GaS₂Sb₃Se₂Te₂, two-dimensional crystal by r2SCAN+D3(BJ) (remark: doubtful: it includes the strain energy of another functional's geometry) -> E_mix (reference: Sb₃GaSe₄Te₂ and Sb₃GaS₄Te₂ sheets of the same type) 14.32 meV/atom